First-principles data

* SrSnV2O8 (P-3m1): HSE06+BSE binding energy of the first direct exciton 2.072 eV, first bright exciton energy EX 3.485 eV, real part of the complex refractive index at 589 nm with excitonic effects 1.923
* SrZrO3 (Imma): HSE06+BSE binding energy of the first direct exciton 0.665 eV, real part of the complex refractive index at 589 nm with excitonic effects 2.118
* SbF3 (Ama2), at 0.5 GPa: G0W0+BSE binding energy of the first direct exciton 1.149 eV, first bright exciton energy EX 6.020 eV, real part of the complex refractive index at 589 nm with excitonic effects 1.776 [measured: SbF3 (Ama2) at ambient pressure: refractive index = 1.574 (at 589 nm, least principal value)]
* CsClF6 (R-3), +1.6% biaxial strain in the (0001) plane, other dimensions held: HSE06+BSE binding energy of the first direct exciton 3.064 eV, first bright exciton energy EX 2.416 eV
* ZrO2 (P4_2/nmc): HSE06+BSE binding energy of the first direct exciton 0.450 eV, first bright exciton energy EX 5.365 eV
* TlAlMo2O8 (P-3m1): HSE06+BSE binding energy of the first direct exciton 2.122 eV, first bright exciton energy EX 4.012 eV, real part of the complex refractive index at 589 nm with excitonic effects 1.941
* Cs3TaS2Se2 (Fmm2), +2% biaxial strain in the (001) plane: HSE06+BSE binding energy of the first direct exciton 1.360 eV, first bright exciton energy EX 2.362 eV
* Y2CN2O2 (P-3m1), +3% biaxial strain in the (0001) plane: HSE06+BSE binding energy of the first direct exciton 0.693 eV, real part of the complex refractive index at 589 nm with excitonic effects 2.050
* KYLuF7 (Amm2): HSE06+BSE (remark: doubtful) binding energy of the first direct exciton 3.843 eV, first bright exciton energy EX 5.341 eV, real part of the complex refractive index at 589 nm with excitonic effects 1.530
* AgBC4N4 (P-43m), +0.75% uniaxial strain along [111]: HSE06+BSE binding energy of the first direct exciton 1.866 eV, first bright exciton energy EX 4.301 eV, real part of the complex refractive index at 589 nm with excitonic effects 1.678
* dehydroxylated pyrophyllite (Al2Si4O11), +2.25% biaxial strain in the (001) plane, other dimensions held: G0W0+BSE binding energy of the first direct exciton 1.122 eV, first bright exciton energy EX 5.953 eV, real part of the complex refractive index at 589 nm with excitonic effects 1.578
* CsRbCaCl4 (I4mm), +2.4% biaxial strain in the (001) plane: HSE06+BSE binding energy of the first direct exciton 1.099 eV, first bright exciton energy EX 5.217 eV, real part of the complex refractive index at 589 nm with excitonic effects 1.734
* H3OI (R3m): HSE06+BSE binding energy of the first direct exciton 0.584 eV, first bright exciton energy EX 4.388 eV, real part of the complex refractive index at 589 nm with excitonic effects 1.910
* ordered K0.75Rb0.25F (Cmmm): HSE06+BSE binding energy of the first direct exciton 1.593 eV, first bright exciton energy EX 6.401 eV, real part of the complex refractive index at 589 nm with excitonic effects 1.488
* CaZrO3 (R3c): HSE06+BSE binding energy of the first direct exciton 0.914 eV, first bright exciton energy EX 5.386 eV, real part of the complex refractive index at 589 nm with excitonic effects 2.078 [measured: CaZrO3 (orthorhombic perovskite, Pnma): refractive index = 2.05 (at 589 nm, least principal value)]
* CsAgPbF6 (P312): HSE06+BSE binding energy of the first direct exciton 1.979 eV, first bright exciton energy EX 1.478 eV